DFT results

According to LAK, Pb₄AsI₅ (space group No. 12) has a calculated electronic band gap of 1.3 eV.

At the HSE06 level, a Pt substitutional on Co in TiCoNiZn (space group No. 216) (substitution level 1/8) shows a density of states within about 0.4 eV of the Fermi energy of 0.576 states/eV per atom.

At the HSE06 level, the (100) face of Ba₂CdP₂ (space group No. 36) (t_film = 4.4 Å) shows a calculated electronic band gap of 1.5 eV.

At the HSEsol level, a neutral Zn vacancy (site 2 of 3) in MgPd₆Zn₅ (space group No. 65) (36-atom supercell) shows a density of states within about 0.4 eV of the Fermi energy of 0.187 states/eV per atom.

According to HSE06+D3(BJ), Nb₂WS₆ (space group No. 12) has a density of states within about 0.4 eV of the Fermi energy of 0.225 states/eV per atom.

At the TM level, the (110) face of NbPdSi (space group No. 62) (t_film = 9.7 Å) shows a WF of 4.2 eV.

According to BEEF-vdW, the (112̄0) face of SrRhO₆I (space group No. 149) (t_film = 10.4 Å) (remark: doubtful: it includes the strain energy of another functional's geometry) has a surface energy per unit area of 1.0 J m⁻².

According to r2SCAN, Sc2Mn3Al (space group R-3m) has a density of states within about 0.4 eV of the Fermi energy of 0.804 states/eV per atom.